Calculated properties

compound, symmetry, case, theory, result
tetragonal Ir₂MnTa, P4/mmm, -, DFT-PBEsol, lattice parameter along the a axis 3.873 angstrom; cell length c 3.763 angstrom; ρ_calc 18.24 g/cm^3; average distance from each atom to its closest neighbor 2.700 angstrom; mean bond length at the Ir site for 12-fold coordination 2.713 angstrom
LaIrGa3, Fmm2, -, DFT (r2SCAN), lattice parameter along the a axis 6.153 angstrom; b-axis lattice constant 6.163 angstrom; cell length c 10.50 angstrom; ρ_calc 9.016 g/cm^3; average distance from each atom to its closest neighbor 2.618 angstrom; mean bond length at the La site for 16-fold coordination 3.363 angstrom
monoclinic Ta₅Ti, P2/m, -, DFT-PBEsol, lattice parameter along the a axis 4.612 angstrom; b-axis lattice constant 3.273 angstrom; cell length c 7.309 angstrom; ρ_calc 15.10 g/cm^3; average distance from each atom to its closest neighbor 2.818 angstrom; mean bond length at the Ti site for 8-fold coordination 2.836 angstrom
trigonal MoS₂Se₂V, P3m1, at 1 GPa, r2SCAN+D3(BJ), lattice parameter along the a axis 3.229 angstrom; cell length c 12.32 angstrom; ρ_calc 5.508 g/cm^3; average distance from each atom to its closest neighbor 2.416 angstrom; minimum first-shell coordination distance d_min of Se 2.480 angstrom; longest Se–neighbour distance in the first coordination sphere 2.516 angstrom
monoclinic CsIr₃Rb₂S₆, Cm, +2% biaxial strain in the (001) plane, hybrid DFT (HSE06), lattice parameter along the a axis 6.557 angstrom; b-axis lattice constant 11.36 angstrom; cell length c 7.444 angstrom; ρ_calc 6.724 g/cm^3; average distance from each atom to its closest neighbor 2.629 angstrom; minimum first-shell coordination distance d_min of Ir 2.410 angstrom
Rb2PdF6, P-3m1, at 5 GPa, DFT (r2SCAN), lattice parameter along the a axis 5.713 angstrom; cell length c 4.549 angstrom; ρ_calc 5.053 g/cm^3; average distance from each atom to its closest neighbor 2.105 angstrom; ⟨d⟩ from the Rb site to its 12 NNs 2.854 angstrom
monoclinic MgO₅SiTi, Cc, -, DFT (r2SCAN), lattice parameter along the a axis 6.817 angstrom; b-axis lattice constant 8.140 angstrom; cell length c 7.073 angstrom; ρ_calc 3.369 g/cm^3; average distance from each atom to its closest neighbor 1.727 angstrom; cell angle beta (conventional cell) 115.1 °
monoclinic Ir₇NiTa₄, C2/m, -, DFT (r2SCAN), lattice parameter along the a axis 7.871 angstrom; b-axis lattice constant 7.608 angstrom; cell length c 6.316 angstrom; ρ_calc 19.66 g/cm^3; average distance from each atom to its closest neighbor 2.690 angstrom; cell angle beta (conventional cell) 108.1 °